Simulation summary

Compound; Space group; System; Method; E_vac − E_VBM [eV]
Pt2Ti2GeSi; R3m; (11-20)-oriented surface, 8.3 Å film; GGA-PBEsol; 4.28